DFT-PBEsol run on (100)-oriented AlBaPdSi2 surface in I-4m2, 6.4 Å film finished: surface energy γ = 1.0 J/m²
MS-PBEl run on YbAl2Si2 in P-3m1, (11-20) surface, 4.1 Å film (remark: doubtful: it includes the strain energy of another functional's geometry) finished: surface energy γ = 1.0 J/m²
DFT-PBEsol run on (100)-oriented FeScSi surface in P4/nmm, 11.7 Å film finished: surface energy γ = 2.2 J/m²
PET-MAD-S 1.6 (machine-learned potential) run on (10-10)-oriented Cu2Hf3PtZn3 surface in P-62m, 17.7 Å film finished: surface energy γ = 2.3 J/m²